Computed values

Co2AlSi2 (P-3m1) (biaxial ε∥ = +1.5%, (10-10) plane) was studied in r2SCAN (remark: without LO-TO splitting), where its highest zone-center phonon frequency equals 418 cm-1.
Cu2AgAlS4 (I-42m) was studied in PET-OMAD-S (machine-learned potential) (remark: without LO-TO splitting), where its highest zone-center phonon frequency equals 433 cm-1.
Sr2STe (P4/mmm) was studied in r2SCAN, where its volume equals 33.0 Å³/atom.
MgZn4Te5 (I-4) was studied in HSE06, where its calculated band gap equals 2.40 eV.